First-principles data

| crystal | space group | system | method | average surface energy of the two slab faces [J/m^2] | energy of occupied surface states above the valence band maximum [eV] | energy of the lowest unoccupied surface state below the CBM [eV] | half the trace of the mean surface stress tensor (tensile positive) [N/m] |
|---|---|---|---|---|---|---|---|
| Ba2TiGe2O8 | P4bm | (110) surface, ending in half a plane of O over Ti2O2 and, on the other side, ending in half a plane of O over Ba | r²SCAN | 1.02 | 0.66 | 0.64 | -0.3 |